Computed values

AgHg₂BSe₄ (100) surface in I-4, No. 82, 8.6 Å film; r²SCAN; ionization potential: 5.07 eV
PbB₂Se₄ in I422, No. 97; HSE06; calculated E_gap: 2.49 eV